DFT results

compound	space group	case	functional	remark	formation energy [eV]
SrRh2SiAs	I4mm, tetragonal	neutral H in an interstitial position (H_i), 25 atoms per supercell, pure elements as reference	SevenNet-0 (machine-learned potential)	-	0.03
Pb7Se4Te3	Cm, monoclinic	neutral Te interstitial (Te_i), 42 atoms per supercell, pure elements as reference	DFT (PBEsol)	-	2.03
Sc4CoSb	C2/c	neutral Sc-on-Sb antisite, 24-atom cell, from the pure elements	r²SCAN+SOC	doubtful: it includes the strain energy of another functional's geometry	3.41
Sc2HfIn3	P4/mmm, tetragonal	neutral In monovacancy (VIn) (next to 4 In and 8 Sc), 24 atoms per supercell, pure elements as reference	HSE06 hybrid DFT	doubtful: it includes the strain energy of another functional's geometry	2.28